Simulation summary

According to PBE+D3(BJ), Sn<sub>2</sub>Pt<sub>2</sub>S<sub>2</sub>SbSe<sub>5</sub> (Cm) (short dopant–dopant distance) has a shortest distance between the two Sb atoms of 3.493 Å.